Simulation summary

- Cs2PbCl6 (10-10) surface [P-3m1, #164], 6.3 Å thick layer: N12 ionization potential 6.2 eV
- Au2Zn2Al, thin (010)-oriented layer, thickness ≈ 14 Å, indices referred to the ordered cell: HSE06 density of states within about 0.2 eV of the Fermi energy 0.308 states/eV per atom
- TaCo3 [I4/mmm], (100) surface, 5.4 Å film: r2SCAN average nearest-neighbor distance 2.513 Å, film thickness t from the outermost nuclear positions 3.789 Å, minimum distance between any two atoms 2.475 Å
- Heusler Ni2CuSb (110) surface, 10.4 Å thick layer: PBEsol density of states within about 0.2 eV of the Fermi energy 0.611 states/eV per atom